Computed values

Q: What does r2SCAN+rVV10 give for the etch step (*O)2SiF2 + CF2(g) → (*O)SiF2-CF2-*O (CF2 inserting into the Si-O back bond; once the site has reacted with 1 HF) on α-cristobalite SiO2(101) with a surface fluorine density of 4.9 nm⁻² (1.63 nm² cell) (remark: so low a frequency is only rough)?
A: The ν_imag(TS) (lower bound) is 196 cm⁻¹.